Simulation summary

Calculations on rock-salt HfN [Fm-3m] with r²SCAN (remark: without LO-TO splitting) yield a maximum zone-center phonon frequency (no LO-TO splitting) of 500 cm^-1.